Computed values

We ran DFT (r2SCAN) on a (110)-oriented D03 TaW₃ surface and found that its specific surface energy is 3.38 J/m^2.